Relaxed structures from a DFT study of interstitial H near the interface of SiO2 on relaxed Si0.5Ge0.5(001)

They can include metastable forms and reference structures, such as a clean host or a free molecule. Learned potentials proposed many of the starting structures, and made any amorphous part.

A periodic cell (Ge47H5O72Si89, charge +1), relaxed in r2SCAN:
213
Lattice="11.1006 0 0 0 11.1006 0 0.0499 0.6202 30.3851" pbc="T T T"
O 10.364 5.589 0.109
O 10.954 0.374 0.31
O 5.37 9.189 0.404
Ge 6.634 1.174 0.534
Ge 1.665 7.331 0.492
O 3.522 10.958 0.463
Si 4.681 4.802 0.694
Si 6.608 6.309 0.739
Si 0.969 1.476 0.795
Si 9.928 10.289 0.807
Si 9.499 4.464 0.908
Si 5.848 8.31 1.712
Si 2.7 0.325 1.841
Ge 5.608 2.945 1.911
Si 2.842 5.751 1.881
Ge 0.094 8.579 1.935
Si 8.23 0.173 2.045
Ge 10.977 3.055 2.083
Si 8.178 5.656 2.331
Ge 4.227 7.193 3.23
Ge 4.118 1.599 3.295
Si 1.45 4.39 3.306
Si 6.976 9.751 3.299
Si 1.523 9.902 3.311
Ge 9.599 1.588 3.446
Ge 9.72 7.182 3.353
Si 6.915 4.173 3.551
Ge 5.527 11.187 4.643
Ge 0.028 0.136 4.697
Si 2.778 2.999 4.71
Ge 0.025 5.723 4.717
Ge 5.497 5.685 4.741
Si 2.851 8.537 4.702
Si 8.361 8.531 4.768
Si 8.319 2.925 4.916
Ge 1.425 1.57 6.096
Si 4.104 4.339 6.146
Ge 1.455 7.128 6.094
Ge 6.984 7.083 6.107
Si 4.156 9.886 6.117
Si 9.72 9.891 6.132
Ge 6.929 1.462 6.151
Si 9.726 4.352 6.152
Ge 0.03 2.974 7.515
Ge 5.541 2.953 7.503
Si 2.755 5.697 7.518
Si 8.338 5.69 7.517
Ge 0.033 8.526 7.51
Ge 5.575 8.526 7.492
Si 2.783 11.244 7.49
Si 8.339 11.211 7.527
Ge 4.129 1.548 8.904
Ge 9.703 1.546 8.89
Si 1.417 4.332 8.913
Si 6.98 4.311 8.89
Ge 4.145 7.107 8.875
Ge 9.694 7.105 8.898
Si 1.44 9.887 8.905
Si 6.976 9.869 8.906
Si 2.786 2.976 10.283
Si 8.351 2.956 10.274
Ge 5.551 5.682 10.261
Ge 11.087 5.667 10.292
Si 2.798 8.509 10.283
Si 8.317 8.511 10.277
Ge 0.023 11.242 10.297
Ge 5.572 11.245 10.292
Si 9.677 9.868 11.639
Ge 1.444 1.581 11.694
Ge 6.999 1.575 11.69
Si 4.143 4.333 11.663
Si 9.685 4.298 11.69
Ge 1.429 7.068 11.661
Ge 6.955 7.097 11.668
Si 4.167 9.868 11.664
Si 8.297 5.661 13.036
Ge 11.062 8.472 12.987
Si 2.835 11.249 13.031
Ge 0.026 2.989 13.111
Ge 5.593 3.042 13.058
Si 2.768 5.64 13.077
Ge 5.537 8.495 13.086
Si 8.359 11.231 13.054
Si 1.38 9.869 14.27
Ge 4.251 1.57 14.418
Ge 9.696 6.996 14.408
Si 7.021 9.835 14.418
Ge 9.697 1.56 14.468
Si 6.918 4.442 14.522
Ge 4.07 7.077 14.471
Si 1.448 4.309 14.556
Si 2.615 8.505 15.725
Si 8.31 3.022 15.794
Si 8.382 8.457 15.778
Ge 0.066 11.197 15.775
Ge 5.702 11.23 15.815
Si 2.818 2.859 15.888
Ge 0.045 5.727 15.949
Ge 5.49 5.83 15.993
Ge 3.728 10.247 16.862
Si 1.993 0.849 16.955
Si 10.2 9.377 16.968
Si 7.138 1.543 17.146
Si 0.84 7.716 17.092
Si 4.212 4.217 17.27
Ge 9.805 4.15 17.308
Si 6.945 7.319 17.276
H 10.79 3.085 17.817
O 8.38 0.9 18.054
O 7.634 6.233 18.269
O 6.365 8.475 18.332
H 3.897 9.872 18.332
Si 5.511 2.606 18.415
O 3.262 4.924 18.465
O 9.802 9.808 18.524
O 1.802 0.776 18.628
O 1.094 7.558 18.742
O 4.336 1.53 18.844
Si 8.803 5.446 19.052
Si 8.928 10.994 19.182
Si 2.907 1.471 19.573
O 0.869 5.094 19.621
O 9.851 6.564 19.622
Si 2.353 4.484 19.727
O 6.157 3.079 19.834
Si 0.349 6.618 19.825
Si 6.573 9.114 19.794
O 2.278 2.902 19.922
O 7.6 10.347 19.875
O 9.871 0.676 20.273
O 8.111 4.754 20.36
O 5.112 9.647 20.378
Si 6.688 4.183 20.865
O 5.555 5.346 20.942
O 7.056 7.984 20.878
O 3.208 0.715 20.986
O 2.944 5.016 21.132
O 3.912 7.399 21.125
O 0.692 7.141 21.325
Si 4.2 5.864 21.614
Si 4.431 8.836 21.574
Si 10.383 11.41 21.762
O 9.895 9.894 21.986
O 0.901 11.365 22.081
O 3 9.591 22.215
O 6.864 3.466 22.291
Si 2.477 11.292 22.285
Si 6.891 7.929 22.488
O 9.756 1.308 22.841
O 5.462 8.694 22.809
H 2.546 8.92 22.794
Si 0.573 6.939 22.916
O 6.872 6.421 23.03
O 4.211 5.818 23.232
O 8.046 8.659 23.291
O 11.129 5.503 23.367
Si 9.562 9.135 23.363
O 2.05 7.252 23.566
O 10.678 8.011 23.567
O 3.083 0.667 23.678
Si 6.554 3.059 23.817
O 5.144 2.285 23.92
O 9.731 3.527 24.107
Si 9.264 2.008 24.21
O 7.655 1.986 24.306
Si 3.221 6.414 24.37
Si 10.121 5.007 24.543
Si 7.189 5.928 24.554
O 9.601 10.096 24.618
O 6.6 4.424 24.708
O 8.796 5.923 24.688
Si 4.017 1.497 24.758
O 2.648 5.199 25.243
O 3.976 7.488 25.292
O 3.068 2.609 25.42
O 9.868 1.333 25.55
O 6.541 7.004 25.584
O 10.885 5.018 25.947
Si 10.18 10.879 25.872
O 4.643 11.615 25.88
O 0.681 10.652 25.995
Si 3.103 4 26.238
Si 5.228 7.638 26.326
O 5.309 9.207 26.727
O 4.556 4.299 26.869
Si 4.503 10.565 27.134
O 9.485 10.299 27.209
O 2.92 10.256 27.287
Si 1.461 10.908 27.405
O 2.122 3.887 27.483
Si 10.599 4.995 27.533
O 1.435 1.394 27.649
O 4.984 6.763 27.658
O 9.09 5.511 27.82
O 10.806 3.477 28.103
Si 5.137 5.198 28.087
O 6.673 4.72 28.231
O 0.555 6.022 28.214
Si 1.199 2.85 28.29
Si 10.159 9.717 28.568
O 0.623 10.189 28.581
O 4.999 11.173 28.556
O 10.215 8.115 28.68
Si 7.949 5.383 28.963
Si 0.141 7.057 29.398
O 4.377 5.015 29.5
O 7.427 6.789 29.626
H 7.388 2.292 29.664
O 1.628 2.809 29.834
O 9.328 10.32 29.804
O 8.551 4.43 30.143
Si 5.043 11.276 30.206
H 2.744 8.943 30.338

A periodic cell (Ge47H5O72Si89, charge +1), relaxed in r2SCAN:
213
Lattice="11.1006 0 0 0 11.1006 0 0.0499 0.6202 30.3851" pbc="T T T"
O 10.339 5.586 0.106
O 10.946 0.367 0.315
O 5.362 9.182 0.402
Ge 6.623 1.168 0.536
Ge 1.651 7.324 0.497
O 3.511 10.948 0.468
Si 4.668 4.801 0.701
Si 6.597 6.304 0.746
Si 0.961 1.465 0.806
Si 9.918 10.283 0.813
Si 9.486 4.458 0.914
Si 5.837 8.307 1.715
Si 2.692 0.315 1.849
Ge 5.596 2.939 1.912
Si 2.83 5.748 1.888
Ge 0.082 8.574 1.942
Si 8.22 0.169 2.048
Ge 10.969 3.051 2.086
Si 8.167 5.651 2.338
Ge 4.217 7.19 3.234
Ge 4.109 1.593 3.299
Si 1.44 4.385 3.312
Si 6.965 9.747 3.302
Si 1.513 9.895 3.318
Ge 9.589 1.584 3.449
Ge 9.709 7.177 3.36
Si 6.903 4.167 3.554
Ge 5.518 11.183 4.648
Ge 0.018 0.132 4.7
Si 2.768 2.994 4.714
Ge 0.016 5.718 4.723
Ge 5.487 5.681 4.745
Si 2.842 8.531 4.709
Si 8.35 8.527 4.772
Si 8.308 2.921 4.92
Ge 1.415 1.566 6.1
Si 4.094 4.335 6.149
Ge 1.446 7.124 6.1
Ge 6.974 7.079 6.111
Si 4.147 9.882 6.121
Si 9.711 9.888 6.135
Ge 6.92 1.458 6.156
Si 9.716 4.348 6.156
Ge 5.532 2.95 7.507
Ge 0.02 2.97 7.519
Si 2.746 5.693 7.522
Si 8.328 5.687 7.521
Ge 0.024 8.523 7.514
Ge 5.566 8.522 7.496
Si 2.774 11.241 7.495
Si 8.331 11.207 7.531
Ge 4.12 1.545 8.908
Ge 9.694 1.542 8.894
Si 1.409 4.329 8.917
Si 6.971 4.308 8.894
Ge 4.136 7.104 8.879
Ge 9.685 7.102 8.901
Si 1.431 9.884 8.908
Si 6.968 9.866 8.91
Si 2.778 2.974 10.287
Si 8.343 2.953 10.277
Ge 5.543 5.679 10.266
Ge 11.08 5.665 10.295
Si 2.788 8.506 10.286
Si 8.309 8.508 10.281
Ge 5.564 11.242 10.295
Ge 11.116 11.24 10.301
Si 9.669 9.865 11.643
Ge 1.435 1.58 11.697
Ge 6.99 1.572 11.694
Si 4.135 4.33 11.667
Si 9.678 4.295 11.691
Ge 1.42 7.066 11.666
Ge 6.947 7.094 11.672
Si 4.158 9.866 11.666
Si 8.291 5.657 13.036
Ge 11.054 8.471 12.993
Si 2.828 11.249 13.033
Ge 5.585 3.039 13.062
Ge 11.118 2.987 13.114
Si 2.76 5.637 13.08
Ge 5.528 8.494 13.086
Si 8.351 11.229 13.059
Si 1.373 9.871 14.273
Ge 4.243 1.567 14.423
Ge 9.685 6.994 14.411
Si 7.011 9.834 14.421
Ge 9.69 1.559 14.473
Si 6.915 4.439 14.523
Ge 4.064 7.075 14.471
Si 1.441 4.306 14.56
Si 2.614 8.508 15.724
Si 8.302 3.018 15.8
Si 8.368 8.453 15.779
Ge 0.062 11.2 15.78
Ge 5.695 11.228 15.819
Si 2.81 2.853 15.893
Ge 0.039 5.727 15.95
Ge 5.49 5.83 15.988
Ge 3.725 10.244 16.872
Si 1.988 0.842 16.97
Si 10.185 9.38 16.962
Si 0.832 7.727 17.079
Si 7.13 1.539 17.156
Ge 9.801 4.148 17.309
Si 4.212 4.22 17.258
Si 6.933 7.322 17.285
H 10.786 3.085 17.82
O 8.371 0.894 18.061
O 7.626 6.224 18.266
O 6.353 8.465 18.346
H 3.902 9.862 18.338
Si 5.496 2.603 18.418
O 3.262 4.961 18.434
O 9.784 9.795 18.519
O 1.797 0.76 18.637
O 1.078 7.585 18.736
O 4.319 1.53 18.839
Si 8.793 5.442 19.051
Si 8.914 10.98 19.188
Si 2.893 1.476 19.585
O 0.864 5.112 19.591
O 9.838 6.567 19.628
Si 2.351 4.501 19.685
O 2.254 2.924 19.848
O 6.142 3.084 19.836
Si 0.337 6.626 19.794
Si 6.548 9.106 19.815
O 7.586 10.336 19.877
O 9.874 0.655 20.27
O 8.108 4.75 20.363
O 5.102 9.632 20.398
Si 6.679 4.186 20.862
O 5.556 5.361 20.931
O 7.064 7.978 20.889
O 3.187 0.791 21.014
O 2.941 5.022 21.097
O 3.892 7.415 21.156
O 0.686 7.123 21.319
Si 4.192 5.882 21.574
Si 4.35 8.893 21.62
Si 10.412 11.388 21.752
O 9.868 9.884 21.985
O 0.91 11.324 22.071
O 3.01 9.611 22.233
O 6.848 3.481 22.295
Si 2.505 11.197 22.278
Si 6.855 7.933 22.491
O 9.766 1.286 22.831
O 5.439 8.687 22.819
Si 0.482 6.935 22.88
O 6.846 6.421 23.043
O 4.173 5.78 23.206
H 2.366 8.175 23.305
O 8.02 8.643 23.311
O 0.086 5.5 23.42
Si 9.522 9.149 23.363
O 2.037 7.284 23.603
O 10.647 8.011 23.566
O 3.058 0.679 23.678
Si 6.55 3.059 23.818
O 5.142 2.29 23.937
O 9.759 3.514 24.078
Si 9.274 1.996 24.188
O 7.666 1.994 24.292
Si 3.29 6.347 24.408
Si 10.127 4.98 24.56
Si 7.198 5.924 24.552
O 9.586 10.086 24.631
Si 3.995 1.486 24.738
O 6.606 4.423 24.718
O 8.811 5.91 24.664
O 2.61 5.191 25.252
O 4.005 7.46 25.289
O 3.062 2.61 25.424
O 9.871 1.332 25.54
O 6.566 6.997 25.602
Si 10.174 10.88 25.875
O 4.629 11.623 25.882
O 10.873 4.982 25.968
O 0.672 10.637 25.999
Si 3.086 3.981 26.254
Si 5.26 7.644 26.338
O 5.31 9.214 26.714
O 4.534 4.333 26.862
Si 4.495 10.571 27.128
O 9.478 10.31 27.217
O 2.914 10.24 27.284
Si 1.456 10.896 27.406
O 2.109 3.876 27.498
Si 10.585 4.974 27.556
O 1.431 1.382 27.651
O 4.991 6.777 27.668
O 9.074 5.491 27.827
O 10.797 3.459 28.128
Si 5.125 5.208 28.095
O 6.655 4.712 28.237
O 0.54 6.01 28.221
Si 1.19 2.831 28.306
Si 10.153 9.715 28.571
O 0.619 10.181 28.585
O 4.986 11.168 28.556
O 10.207 8.111 28.67
Si 7.933 5.372 28.973
Si 0.125 7.054 29.401
O 4.357 5.026 29.501
O 7.413 6.78 29.63
H 7.376 2.282 29.663
O 1.63 2.79 29.845
O 9.322 10.31 29.81
O 8.534 4.42 30.153
Si 5.031 11.269 30.208
H 2.728 8.935 30.338

A periodic cell (Ge47H5O72Si89, charge +1), relaxed in r2SCAN:
213
Lattice="11.1006 0 0 0 11.1006 0 0.0499 0.6202 30.3851" pbc="T T T"
O 10.435 5.539 0.115
O 10.93 0.373 0.316
O 5.362 9.199 0.408
O 3.516 10.976 0.443
Ge 6.633 1.183 0.53
Ge 1.682 7.345 0.508
Si 4.706 4.827 0.718
Si 0.944 1.475 0.796
Si 6.623 6.339 0.75
Si 9.91 10.287 0.823
Si 9.506 4.459 0.901
Si 5.841 8.328 1.725
Si 2.694 0.336 1.828
Ge 5.612 2.952 1.918
Si 2.849 5.76 1.892
Ge 0.092 8.585 1.941
Si 8.219 0.182 2.057
Ge 10.963 3.047 2.097
Si 8.194 5.665 2.324
Ge 4.227 7.204 3.241
Ge 4.11 1.606 3.29
Si 1.443 4.394 3.305
Si 6.965 9.763 3.31
Si 1.522 9.913 3.309
Ge 9.723 7.189 3.36
Ge 9.59 1.588 3.462
Si 6.924 4.186 3.549
Ge 5.516 0.097 4.649
Ge 0.025 0.138 4.702
Si 2.771 3.005 4.709
Ge 0.024 5.728 4.722
Ge 5.501 5.692 4.743
Si 2.846 8.547 4.706
Si 8.356 8.537 4.77
Si 8.314 2.935 4.924
Ge 1.42 1.576 6.098
Si 4.1 4.345 6.142
Ge 1.451 7.137 6.097
Ge 6.981 7.09 6.112
Si 4.149 9.894 6.122
Si 9.715 9.895 6.135
Ge 6.92 1.472 6.155
Si 9.723 4.359 6.158
Ge 0.025 2.978 7.519
Ge 5.532 2.96 7.507
Si 2.752 5.703 7.516
Si 8.333 5.696 7.522
Ge 0.026 8.53 7.514
Ge 5.569 8.532 7.494
Si 8.333 11.217 7.527
Si 2.776 11.25 7.495
Ge 4.121 1.554 8.908
Ge 9.696 1.551 8.891
Si 1.414 4.339 8.912
Si 6.972 4.317 8.893
Ge 4.139 7.112 8.877
Ge 9.688 7.111 8.903
Si 1.431 9.892 8.908
Si 6.971 9.875 8.906
Si 2.778 2.982 10.285
Si 8.343 2.959 10.275
Ge 5.544 5.687 10.265
Ge 11.083 5.671 10.291
Si 2.788 8.511 10.283
Si 8.309 8.517 10.28
Ge 5.565 11.249 10.291
Ge 11.115 11.247 10.3
Si 9.669 9.873 11.643
Ge 1.433 1.589 11.696
Ge 6.991 1.577 11.691
Si 4.135 4.336 11.665
Si 9.68 4.303 11.686
Ge 1.419 7.07 11.665
Ge 6.947 7.103 11.671
Si 4.157 9.872 11.659
Si 8.295 5.665 13.032
Ge 11.05 8.473 12.991
Si 2.826 11.252 13.025
Ge 5.584 3.042 13.058
Ge 11.114 2.996 13.114
Si 2.757 5.639 13.078
Ge 5.524 8.502 13.083
Si 8.351 11.235 13.058
Si 1.373 9.873 14.267
Ge 4.238 1.568 14.414
Ge 9.683 6.999 14.415
Si 7.008 9.839 14.418
Ge 9.684 1.57 14.473
Si 6.921 4.44 14.512
Ge 4.058 7.08 14.464
Si 1.438 4.311 14.564
Si 2.608 8.509 15.722
Si 8.299 3.024 15.807
Si 8.357 8.456 15.783
Ge 0.056 11.203 15.767
Ge 5.691 11.235 15.811
Si 2.804 2.844 15.887
Ge 0.036 5.736 15.959
Ge 5.493 5.828 15.963
Ge 3.729 10.241 16.861
Si 1.983 0.824 16.964
Si 10.171 9.396 16.956
Si 0.818 7.748 17.084
Si 7.105 1.554 17.158
Si 4.199 4.239 17.23
Ge 9.795 4.16 17.319
Si 6.917 7.312 17.281
H 10.775 3.092 17.827
O 8.323 0.901 18.086
O 3.215 5.045 18.331
O 7.6 6.212 18.264
O 6.321 8.444 18.349
H 3.912 9.864 18.327
Si 5.467 2.62 18.422
O 9.777 9.824 18.509
O 1.795 0.705 18.63
O 1.044 7.642 18.741
O 4.296 1.542 18.843
Si 8.784 5.458 19.059
Si 8.885 10.98 19.197
Si 2.846 1.521 19.55
O 0.819 5.168 19.521
O 2.163 2.968 19.625
Si 2.297 4.545 19.565
O 9.803 6.609 19.623
O 6.138 3.079 19.839
Si 0.306 6.677 19.805
Si 6.516 9.089 19.813
O 7.575 10.295 19.88
O 9.813 0.653 20.301
O 8.1 4.757 20.369
O 5.091 9.635 20.414
Si 6.664 4.196 20.854
O 5.547 5.378 20.889
O 6.979 7.957 20.909
O 3.102 0.986 21.045
O 2.933 4.976 20.984
O 3.849 7.403 21.092
O 0.679 7.12 21.32
Si 4.148 5.863 21.491
Si 4.247 8.89 21.568
Si 10.355 11.374 21.78
O 9.854 9.854 21.999
O 2.969 9.704 22.085
O 0.853 11.374 22.071
Si 2.451 11.249 22.243
O 6.813 3.517 22.306
Si 6.786 7.927 22.504
O 9.678 1.238 22.875
Si 0.498 6.88 22.894
O 5.301 8.622 22.853
O 4.117 5.709 23.119
O 6.774 6.431 23.086
O 11.051 5.414 23.28
O 7.928 8.694 23.295
Si 9.485 9.082 23.351
O 10.53 7.887 23.531
O 3.009 0.654 23.678
O 1.926 7.087 23.662
Si 6.489 3.063 23.815
O 5.094 2.268 23.909
Si 9.211 1.948 24.24
O 9.775 3.436 24.209
H 4.558 8.092 24.196
O 7.602 2.014 24.314
Si 3.172 6.298 24.265
Si 10.116 4.952 24.521
Si 7.167 5.889 24.564
O 9.572 9.98 24.649
Si 3.952 1.465 24.717
O 6.5 4.424 24.733
O 8.762 5.829 24.66
O 4.15 7.554 24.969
O 3.034 2.602 25.41
O 2.877 5.261 25.415
O 9.749 1.234 25.586
O 6.598 7.001 25.637
O 10.912 5.099 25.907
Si 10.118 10.795 25.891
O 4.593 11.59 25.861
O 0.625 10.623 26.023
Si 3.16 3.924 26.305
Si 5.275 7.617 26.324
O 5.231 9.169 26.717
O 4.606 4.063 26.996
Si 4.449 10.573 27.13
O 9.434 10.213 27.235
O 2.873 10.258 27.308
Si 1.406 10.909 27.419
O 2.113 3.884 27.495
Si 10.62 5.053 27.496
O 4.783 6.637 27.475
O 1.385 1.399 27.645
O 9.118 5.587 27.804
O 10.786 3.523 28.053
Si 5.132 5.135 28.083
O 6.704 4.825 28.176
O 0.588 6.056 28.193
Si 1.156 2.859 28.281
O 4.991 11.149 28.543
Si 10.129 9.694 28.605
O 0.583 10.197 28.608
O 10.21 8.099 28.748
Si 7.975 5.46 28.944
Si 0.176 7.052 29.414
O 4.415 5.05 29.515
O 7.426 6.851 29.619
H 7.39 2.312 29.664
O 1.57 2.821 29.828
O 9.293 10.315 29.829
O 8.545 4.478 30.114
Si 5.038 11.281 30.199
H 2.754 8.963 30.353

A periodic cell (Ge47H5O72Si89, charge +1), relaxed in r2SCAN:
213
Lattice="11.1006 0 0 0 11.1006 0 0.0499 0.6202 30.3851" pbc="T T T"
O 10.496 5.513 0.144
O 10.986 0.393 0.323
Ge 1.699 7.323 0.441
O 5.369 9.191 0.403
O 3.54 10.975 0.439
Ge 6.649 1.159 0.502
Si 4.7 4.783 0.683
Si 6.631 6.297 0.716
Si 0.976 1.511 0.817
Si 9.948 10.297 0.753
Si 9.54 4.444 0.893
Si 5.862 8.306 1.692
Si 2.729 0.333 1.817
Ge 5.64 2.934 1.902
Si 2.854 5.745 1.862
Ge 0.119 8.574 1.888
Si 8.247 0.169 2.023
Ge 10.964 3.042 2.145
Si 8.211 5.659 2.311
Ge 4.236 7.187 3.207
Ge 4.143 1.601 3.279
Si 1.466 4.392 3.297
Ge 9.747 7.19 3.321
Si 6.998 9.745 3.276
Si 1.534 9.901 3.272
Ge 9.59 1.565 3.459
Si 6.946 4.175 3.525
Ge 5.549 11.185 4.635
Ge 0.049 0.123 4.694
Si 2.799 3 4.705
Ge 0.042 5.732 4.713
Ge 5.517 5.693 4.725
Si 2.865 8.539 4.685
Si 8.379 8.529 4.757
Si 8.321 2.927 4.927
Ge 6.936 1.461 6.15
Ge 1.443 1.568 6.081
Si 4.128 4.342 6.127
Si 9.742 4.355 6.139
Ge 1.474 7.136 6.08
Ge 7.003 7.082 6.091
Si 4.171 9.885 6.097
Si 9.738 9.886 6.121
Ge 0.049 2.974 7.514
Ge 5.549 2.957 7.513
Si 2.78 5.704 7.515
Si 8.353 5.693 7.52
Ge 0.048 8.525 7.516
Ge 5.591 8.525 7.49
Si 2.803 11.245 7.49
Si 8.359 11.21 7.529
Ge 4.143 1.548 8.904
Ge 9.72 1.55 8.884
Si 1.439 4.337 8.9
Si 6.994 4.314 8.886
Ge 4.164 7.111 8.872
Ge 9.71 7.107 8.896
Si 1.457 9.89 8.899
Si 6.992 9.87 8.898
Si 2.799 2.981 10.292
Si 8.366 2.958 10.28
Ge 5.569 5.687 10.275
Ge 11.111 5.671 10.296
Si 2.812 8.512 10.291
Si 8.332 8.514 10.286
Ge 0.042 11.249 10.305
Ge 5.591 11.248 10.299
Si 9.694 9.873 11.64
Ge 1.456 1.59 11.701
Ge 7.015 1.578 11.694
Si 4.157 4.337 11.667
Si 9.706 4.304 11.684
Ge 1.446 7.072 11.666
Ge 6.971 7.105 11.674
Si 4.181 9.873 11.662
Si 8.325 5.669 13.037
Ge 11.076 8.477 13.003
Si 2.854 11.259 13.038
Ge 0.035 2.998 13.125
Ge 5.608 3.044 13.07
Si 2.781 5.642 13.091
Ge 5.545 8.503 13.095
Si 8.379 11.238 13.067
Si 1.4 9.879 14.274
Ge 4.262 1.574 14.429
Ge 9.712 6.999 14.422
Si 7.034 9.843 14.422
Ge 9.712 1.57 14.485
Si 6.949 4.449 14.514
Ge 4.081 7.083 14.476
Si 1.456 4.316 14.575
Si 2.63 8.516 15.734
Si 8.329 3.038 15.811
Si 8.385 8.458 15.78
Ge 0.087 11.207 15.784
Ge 5.718 11.24 15.822
Si 2.828 2.858 15.899
Ge 0.054 5.736 15.98
Ge 5.528 5.835 15.97
Ge 3.756 10.246 16.873
Si 2.016 0.838 16.985
Si 10.19 9.4 16.966
Si 0.84 7.754 17.102
Si 7.142 1.565 17.16
Si 4.23 4.253 17.24
Ge 9.821 4.152 17.347
Si 6.954 7.32 17.291
H 10.814 3.074 17.801
O 8.389 0.919 18.04
O 7.644 6.193 18.228
O 3.291 5.089 18.34
O 6.376 8.456 18.333
H 3.95 9.858 18.331
Si 5.495 2.627 18.421
O 9.783 9.827 18.505
O 1.836 0.731 18.641
O 1.065 7.657 18.745
O 4.341 1.531 18.83
Si 8.803 5.46 19.083
Si 8.905 11.003 19.193
O 0.881 5.177 19.472
Si 2.896 1.545 19.566
O 2.25 3.007 19.575
Si 2.371 4.587 19.585
O 9.845 6.602 19.595
O 6.153 3.148 19.803
Si 0.346 6.668 19.814
Si 6.538 9.114 19.813
O 7.56 10.361 19.827
O 9.839 0.676 20.279
O 5.087 9.632 20.341
O 8.103 4.782 20.382
Si 6.651 4.243 20.869
O 5.55 5.425 20.909
O 7.074 8.017 20.894
O 2.973 5.005 21.013
O 3.136 1.045 21.063
O 3.856 7.439 21.089
O 0.715 7.067 21.322
Si 4.165 5.925 21.564
Si 4.285 8.92 21.572
Si 10.377 11.383 21.767
O 9.917 9.846 21.94
O 2.984 9.744 22.026
O 0.874 11.435 22.046
Si 2.471 11.272 22.243
O 6.771 3.497 22.279
Si 6.825 8.01 22.504
O 5.382 8.726 22.773
O 9.644 1.217 22.85
Si 0.517 6.831 22.907
O 6.861 6.494 23.047
O 4.159 5.808 23.175
O 11.04 5.37 23.283
O 7.962 8.799 23.301
Si 9.538 9.086 23.308
O 10.483 7.817 23.446
O 3.013 0.655 23.684
O 1.918 7.067 23.666
Si 6.446 3.079 23.802
O 5.027 2.333 23.937
O 9.665 3.435 24.147
Si 9.138 1.936 24.201
O 7.529 1.978 24.264
Si 3.177 6.336 24.358
Si 10.074 4.928 24.505
Si 7.156 5.932 24.544
O 9.796 9.993 24.576
Si 3.956 1.433 24.746
O 6.515 4.446 24.686
O 8.756 5.844 24.701
O 2.731 5.063 25.234
O 3.95 7.396 25.294
O 9.656 1.234 25.562
O 3.023 2.466 25.561
O 6.537 6.986 25.616
O 4.661 11.539 25.831
O 10.877 4.971 25.901
Si 10.174 10.835 25.855
O 0.678 10.87 26.051
Si 3.127 3.903 26.271
Si 5.187 7.577 26.318
H 0.554 8.212 26.449
O 5.257 9.137 26.76
O 4.585 4.165 26.921
Si 4.49 10.529 27.099
O 9.481 10.182 27.171
O 2.909 10.276 27.327
O 2.142 3.9 27.53
Si 10.607 4.984 27.48
Si 1.458 10.938 27.463
O 4.962 6.685 27.656
O 9.103 5.506 27.809
O 1.491 1.385 27.895
O 10.814 3.483 28.105
Si 5.142 5.131 28.082
O 0.551 6.018 28.177
O 6.686 4.681 28.266
Si 1.212 2.892 28.352
Si 10.153 9.666 28.542
O 5.022 11.15 28.527
O 0.609 10.143 28.594
O 10.152 8.082 28.824
Si 7.969 5.37 28.942
Si 0.16 7.026 29.375
O 4.393 4.965 29.517
O 7.452 6.777 29.621
H 7.421 2.309 29.659
O 9.332 10.359 29.761
O 1.591 2.963 29.923
O 8.582 4.433 30.141
Si 5.05 11.264 30.156
H 2.79 8.947 30.338
